First-principles data

When the reaction Hf* + 4 F* + 3 CH3SH(g) → Hf vacancy + HfF(SCH3)3(g) + 3 HF(g) at a top Hf atom (originally bonded to 6 F; already out on the surface, 6.3 Å from its lattice site) on fluorinated m-HfO2(-111) with 18.3 F/nm² (in a rebuilt form of the surface, 1.31 nm² cell) is calculated with ωB97M-V//r²SCAN+rVV10 (remark: r2SCAN+rVV10 missed its lab check on which materials etch; the surface has many rebuilt forms, and lower ones may exist; the surface is metastable, as it has a lower form), the ΔE_overall per atom removed is 5.38 eV.